Simulation summary

compound & method & remark & result \\
\hline
Fm-3m NiSi2(111) on P21/c NdPO4(010) & r2SCAN+rVV10 & - & d$_{min}$ (film–substrate) 1.79 angstrom; dipole potential step across the interface 0.66 eV \\
SrS(100) [Fm$\bar{3}$m] on top of InP(100) [F$\bar{4}$3m] & r2SCAN+rVV10 with HSE06 band edges & - & VBM of SrS relative to InP -1.23 eV; CBM of SrS relative to InP 0.80 eV \\
crystalline Ta$_{3}$Ir/amorphous HfSiO$_{4}$ stack, with 7 interfacial O atoms per nm² & r2SCAN with HSE06 band edges & a learned potential made the glass; doubtful & p-type barrier height 4.141 eV \\
amorphous Ta$_{0.5}$Ti$_{0.5}$O$_{1.64}$N$_{0.41}$/GaN & dielectric-dependent PBE0 & a learned potential made the glass & calculated insulator band gap 3.689 eV \\
AuBr(001) [P4$_{2}$/ncm] with a MoS$_{2}$(0001) [P6$_{3}$/mmc] overlayer & r2SCAN+rVV10 & - & ideal work of separation (W$_{sep}$) 0.24 J/m^2; d$_{min}$ (film–substrate) 3.31 angstrom; dipole potential step across the interface 0.06 eV \\
WSi$_{2}$(001) [I4/mmm]/RbAu(110) [Pm$\bar{3}$m] contact & r2SCAN+rVV10 with HSE06 band edges & this method failed a lab check: a barrier's change between two metals on one substrate & n-type barrier height 0.01 eV; p-type barrier height 0.17 eV \\
BiLuO$_{3}$/Ba$_{0.5}$Pb$_{0.5}$ZrO$_{3}$, strained to Ba$_{0.5}$Pb$_{0.5}$ZrO$_{3}$ (001) & a dielectric-dependent hybrid with spin–orbit coupling & this method failed a lab check: barrier for electrons & CBM of Ba$_{0.5}$Pb$_{0.5}$ZrO$_{3}$ relative to BiLuO$_{3}$ 0.465 eV \\
YB$_{12}$/Cd$_{2}$SeTe(001) & r2SCAN with HSE06 band edges & this method failed its lab check & n-type barrier height 0.00 eV; p-type barrier height 1.09 eV \\
Al0.5Ga0.5As0.125P0.875/Al0.1875Ga0.8125P on GaP(110) & HSE06 with spin–orbit coupling & - & CBM of Al$_{0.1875}$Ga$_{0.8125}$P relative to Al$_{0.5}$Ga$_{0.5}$As$_{0.125}$P$_{0.875}$ 0.232 eV; VBM of Al$_{0.5}$Ga$_{0.5}$As$_{0.125}$P$_{0.875}$ relative to Al$_{0.1875}$Ga$_{0.8125}$P -0.052 eV; calculated band gap E$_{g}$ of Al$_{0.5}$Ga$_{0.5}$As$_{0.125}$P$_{0.875}$ 2.058 eV; calculated band gap E$_{g}$ of Al$_{0.1875}$Ga$_{0.8125}$P 2.237 eV \\
largely disordered Y$_{3}$Nb/amorphous ZrO$_{2}$ stack, with 4.5 interfacial O atoms per nm² & r2SCAN & a learned potential made the glass; this method failed its lab check & Φ$_{m}$,eff 3.478 eV \\
P63/mmc Ti2InN(0001) on Pnma SrCO3(001) & r2SCAN+rVV10 & this method failed a lab check: work of separation & ideal work of separation (W$_{sep}$) 0.60 J/m^2 \\
ScPt(110) [Pm$\bar{3}$m]/Ag$_{2}$SiO$_{3}$(010) [P2$_{1}$2$_{1}$2$_{1}$] contact & r2SCAN+rVV10 with HSE06 band edges & this method failed a lab check: a barrier's change between two metals on one substrate & n-type barrier height 0.37 eV; p-type barrier height 1.65 eV \\
In$_{4}$Se$_{3}$(010) [Pnnm] with a Ni$_{3}$Sn$_{4}$(001) [C2/m] overlayer & r2SCAN+rVV10 & - & d$_{min}$ (film–substrate) 2.32 angstrom; dipole potential step across the interface -0.35 eV \\
Pb(111)/PbWO$_{4}$(101) (scheelite structure) & r2SCAN+rVV10 & this method failed a lab check: a work of adhesion's change between two substrates & separation work 0.35 J/m^2; W$_{adh}$ (upper limit 2 × metal surface energy) 0.35 J/m^2; contact angle 105 ° \\
ZrO$_{2}$(110) [Fm$\bar{3}$m] on top of RbCl(100) [Fm$\bar{3}$m] & r2SCAN+rVV10 with HSE06 band edges & - & VBM of ZrO$_{2}$ relative to RbCl 0.80 eV; CBM of ZrO$_{2}$ relative to RbCl -0.50 eV \\
InGaN (6.25% In)/AlGaN (50% Al), strained to GaN (0001) & HSE06 with spin–orbit coupling & - & CBM of Al$_{0.5}$Ga$_{0.5}$N relative to In$_{0.0625}$Ga$_{0.9375}$N 0.749 eV; calculated band gap E$_{g}$ of In$_{0.0625}$Ga$_{0.9375}$N 2.962 eV; calculated band gap E$_{g}$ of Al$_{0.5}$Ga$_{0.5}$N 4.121 eV \\
crystalline W$_{3}$Mo/amorphous ZrO$_{2}$ stack, with 4.5 interfacial O atoms per nm² & r2SCAN & a learned potential made the glass & work function of the separated electrode 5.100 eV; unrelaxed interfacial separation energy per unit area 2.157 J/m^2 \\
two-layer FeCl$_{3}$ & r2SCAN+rVV10 & this method failed a lab check: normal stiffness & interlayer normal stiffness 46.7 GPa/nm \\
PdF$_{4}$(100) [Fdd2] with a SrPd$_{5}$(0001) [P6/mmm] overlayer & r2SCAN+rVV10 & - & d$_{min}$ (film–substrate) 2.08 angstrom; dipole potential step across the interface -5.40 eV \\
WSi$_{2}$(001) [I4/mmm] with a MgF$_{2}$(100) [P4$_{2}$/mnm] overlayer & r2SCAN+rVV10 & this method missed its lab check & normal component of the film's electronic dielectric tensor 1.96 \\
CoAl(110)/Bi$_{2}$O$_{3}$(010) (bismite structure) & r2SCAN+rVV10 & the interface didn't stay intact; this method failed its lab check & separation work 1.17 J/m^2; W$_{adh}$ (upper limit 2 × metal surface energy) 1.17 J/m^2; contact angle 124 ° \\
a-SiO$_{2}$/largely crystalline HfO$_{2}$ with a dipole layer of mixed oxide, 50% Rb plus 50% Sr, dosed at 10.9×10¹⁴ cations cm⁻² & r2SCAN with HSE06's opening & a learned potential made the glass; this method failed its lab check & calculated VBM-to-CBM gap of the slab 3.769 eV \\
Ni$_{2}$Si/CdZnTe$_{2}$(110) & r2SCAN with HSE06 band edges & this method failed a lab check: a barrier's change between two contacts on one III–V crystal; this method failed a lab check: a barrier's change between two nitrides or other such compounds on Si or Ge & n-type barrier height 0.55 eV; p-type barrier height 0.93 eV \\
NiTiO$_{3}$(0001) [R$\bar{3}$] on top of InF$_{3}$(0001) [R$\bar{3}$c] & r2SCAN+rVV10 with HSE06 band edges & - & VBM of NiTiO$_{3}$ relative to InF$_{3}$ 3.37 eV; CBM of NiTiO$_{3}$ relative to InF$_{3}$ 1.10 eV \\